Calculated properties

ωB97M-V//r2SCAN+rVV10 predicts that N,N'-di-tert-butylacetamidine adsorbed on α-cristobalite SiO2(101) with 4.9 single silanols per nm² (coverage 0.61 per nm², intact) (remark: the same calculation in r2SCAN+rVV10 missed its lab check) has an adsorption energy (negative if bound) of -1.16 eV.